Calculations on an AuO6Sc3(100) slab (P-1) (9.6 Å film) with MS-B86bl yield an IP of 5.5 eV.
With mBEEF, we obtain for an ordered HgS0.5Te0.5(110) slab (I-42d) (6.6 Å film) an IP of 5.6 eV.
With r²SCAN+SOC, we obtain for a LaTe3Zr(110) slab (C2/m) (7.8 Å film) an IP of 4.6 eV.
With r²SCAN, we obtain for a GaO4Ta(010) slab (Pna2_1) (13.9 Å film) an IP of 8.3 eV.
With HSE12, we obtain for a sheet of Mg2VI6 (C2/m) (2 layers) an IP of 6.8 eV.
Calculations on a CdO(0001) slab (P6_3/mmc) (4.7 Å film) with GGA-PBEsol yield an IP of 5.5 eV.
With optB88-vdW, we obtain for the (001) surface of SnGe3 (Cmcm) (8.3 Å film, hydrogen-capped) an IP of 4.7 eV.
Calculations on a Rb2SnTe4Zn2(010) slab (C2/m) (8.9 Å film) with GGA-PBEsol yield an IP of 4.0 eV.
Calculations on the (010) surface of cotunnite HfO2 (Pnma) (8.2 Å film) with HISS+SOC yield an IP of 8.9 eV.
With r²SCAN, we obtain for an Ag4CaP2(001) slab (P4_2/mnm) (4.1 Å film) an IP of 4.6 eV.
Calculations on the (100) surface of NaBTiO4 (I-4) (12.3 Å film) with HSE06 yield an IP of 6.0 eV.
With HSE06+D3(BJ), we obtain for a two-dimensional (2D) nanosheet of Cu2Te3Ti (P2_1/m) (2 layers) an IP of 4.7 eV.
With HSE06, we obtain for an Ag2Se2SnTe(010) slab (Cmc2_1) (3.8 Å film) an IP of 5.6 eV.
Calculations on an AgScSrTe3(010) slab (P2_1/m) (8.5 Å film) with HSE06 yield an IP of 5.4 eV.
Calculations on a two-dimensional (2D) nanosheet of Ga2In2Se3Te (Pm) (2 layers) with HISS (remark: doubtful) yield an IP of 6.1 eV.
With r²SCAN+D3(BJ), we obtain for a ClF2GeK(010) slab (P2_1/m) (8.8 Å film) an IP of 6.3 eV.